DFT results

TASK run on ZnTe [P6422] finished: hole effective mass mh* harmonically averaged over directions = 0.257 m_e; vs experimental value: ZnTe (phase not stated): hole mass = 0.6 m_e (300 K, zincblende and wurtzite not distinguished)
DFT-LDA run on BiNiPd6 [P4/mmm], under uniaxial strain of +1% in the [001] direction finished: magnetic moment per atom = 0.1 Bohr magnetons per atom
r²SCAN run on ordered Hg0.5Zn0.5S0.75Te0.25 [P4mm] finished: average volume per atom = 22 Å3/atom
HSE run on Ni7LiCu4 [Pmm2] finished: density of states within about 0.4 eV of the Fermi energy = 0.304 states/eV per atom, spin polarization near the Fermi level = -26.47 %, maximum atom-resolved spin moment = 0.873 μB
PBEsol+D3(BJ) run on C3H6N10O3 [P1], at 8 GPa finished: hole effective mass mh* harmonically averaged over directions = 1.765 m_e
SevenNet-0 (machine-learned potential) run on MoTa7 [P4/mmm], -1% (001) biaxial strain finished: strain-induced change in total energy = 1.552 meV/atom, average in-plane stress (σxx + σyy)/2 (tensile > 0) = -1.371 GPa
HSE run on NaCaCoH6 [F-43m] finished: calculated minimum vertical band gap = 4.496 eV
HSE06+D3(BJ) run on C7H8S [P21] finished: electron effective mass m* = 1.33 m_e
HSE run on Sn2NiPd [P4mm], +4.5% (001) biaxial strain finished: calculated band gap Eg = 0.0 eV
r²SCAN+rVV10 run on ordered Hf0.5Zr0.5STe, 2D slab finished: calculated band gap Eg = 0.0 eV
GGA-PBEsol run on ordered Mg0.5Cd0.5S0.75Te0.25 [R3m] finished: lowest optical phonon frequency at Γ (imaginary shown as negative) = 31.67 cm^-1
r²SCAN+SOC run on ordered HfCuSn0.5Si0.5As [P-4m2] finished: density of states within about 0.2 eV of the Fermi energy = 0.143 states/eV per atom
r²SCAN run on YSe [Fm-3m], in the unit cell of YPo finished: density of states within about 0.2 eV of the Fermi energy = 0.769 states/eV per atom, average band velocity magnitude at EF = 6.058 10⁵ m/s
r²SCAN run on Ga4PtIrSr2 [Amm2], +1.5% (001) biaxial strain finished: average volume per atom = 22 Å3/atom
r²SCAN run on ordered In0.125Al0.875As0.875P0.125 [Cm] finished: calculated minimum vertical band gap = 1.784 eV
r²SCAN+rVV10 run on MoSTe [P3m1] finished: average volume per atom = 22 Å3/atom